C12H16N4NiO4S (C2/c) by r²SCAN+rVV10 -> electrons per atom (filled shells, C 2p) 2.8, band centre from the valence band top (filled shells, C 2p) -5.13 eV, electrons per atom (filled shells, O 2p) 4.9, band centre from the valence band top (filled shells, O 2p) -3.98 eV, electrons per atom (filled shells, S 3p) 1.2, band centre from the valence band top (filled shells, S 3p) -7.20 eV
Ga5Ir4Pt (P4/mmm) by r²SCAN -> electrons per atom (filled shells, Ga 4p) 2.1, band centre from the Fermi level (filled shells, Ga 4p) -5.33 eV